First-principles data

Formula & Space group & Case & Theory & Calculated energy gap [eV] \\
\hline
ScInN2 & R-3m, rhombohedral & at 6 GPa & DD-RSH-CAM & 3.3 \\
SnGe & P-3m1, trigonal & at 2 GPa & HSE & 0.0 \\
Rb2NaScCl6 & Fm-3m, cubic & - & HSEsol & 5.5 \\
Ca4PCl5 & C2/m, monoclinic & - & r²SCAN & 2.3 \\